## Hf2NbN3 (C2/m)
r2SCAN results
states at the Fermi level: 0.33 per eV per atom

## SmNiB4 (I4/mmm)
r2SCAN results
states at the Fermi level: 0.29 per eV per atom

## CsIrPoO6 (Imma)
r2SCAN results
states at the Fermi level: 0.22 per eV per atom

## CsCl-type LiAu (Pm-3m)
r2SCAN results
states at the Fermi level: 0.22 per eV per atom

## Cu8Si (I4/mmm)
r2SCAN results
states at the Fermi level: 0.28 per eV per atom

## TiNbSi (Pnma)
r2SCAN results
states at the Fermi level: 0.63 per eV per atom

## SrCa3Ir (C2/m)
r2SCAN results
states at the Fermi level: 0.53 per eV per atom

## Ba2SrTe2 (P4/mbm)
r2SCAN+rVV10 results
states at the Fermi level: 0.19 per eV per atom

## Cu3AlSe4 (I-42m)
r2SCAN results
states at the Fermi level: 0.76 per eV per atom

## Sc4SnTe4 (C2/m)
r2SCAN+rVV10 results
states at the Fermi level: 0.13 per eV per atom

## CuNiAsS2 (Cmc2_1)
r2SCAN results
states at the Fermi level: 0.40 per eV per atom

## Y3Pd7Ag2 (R-3m)
r2SCAN results
states at the Fermi level: 0.39 per eV per atom

## Ba2YMg2Bi4 (C2/m)
r2SCAN+rVV10 results
states at the Fermi level: 0.12 per eV per atom

## BiScSe2 (R-3m)
r2SCAN+rVV10 results
states at the Fermi level: 0.15 per eV per atom

## Ti2Ir2GaAl (P-6m2)
r2SCAN results
states at the Fermi level: 0.40 per eV per atom

## BaPd5Sb2 (Immm)
r2SCAN results
states at the Fermi level: 0.47 per eV per atom

## HfAl2Ge (I4/mmm)
r2SCAN results
states at the Fermi level: 0.36 per eV per atom

## Sc7InS5 (Cmcm)
r2SCAN results
states at the Fermi level: 0.61 per eV per atom

## TiRh4Zn3 (I4/mmm)
r2SCAN results
states at the Fermi level: 0.45 per eV per atom

## YZnSn (P63/mmc)
r2SCAN results
states at the Fermi level: 0.15 per eV per atom

## Ni9Ga2Al (P4/mmm)
r2SCAN results
states at the Fermi level: 0.51 per eV per atom

## Th2PbC (R-3m)
r2SCAN results
states at the Fermi level: 0.50 per eV per atom

## Ag5TeO5 (C2/m)
r2SCAN results
states at the Fermi level: 0.073 per eV per atom

## Y3Pt4Si2 (C2/m)
r2SCAN results
states at the Fermi level: 0.43 per eV per atom

## PdCu2 (C2/m)
r2SCAN results
states at the Fermi level: 0.31 per eV per atom

## Ti12CoIn3 (P4/mmm)
r2SCAN results
states at the Fermi level: 0.74 per eV per atom

## Ba8AgAu2N (Cmmm)
r2SCAN results
states at the Fermi level: 0.87 per eV per atom

## ordered AuIn0.5Ga0.5 (P2_1/m)
r2SCAN results
states at the Fermi level: 0.28 per eV per atom

## Sr2Ni4SnSb3 (P-4m2)
r2SCAN results
states at the Fermi level: 0.54 per eV per atom

## Mg7In2Ga2 (C2/m)
r2SCAN results
states at the Fermi level: 0.32 per eV per atom

## TaMn8Ru3 (P3m1)
r2SCAN results
states at the Fermi level: 0.69 per eV per atom

## Rb4K3F8 (C2/m)
r2SCAN results
states at the Fermi level: 1.00 per eV per atom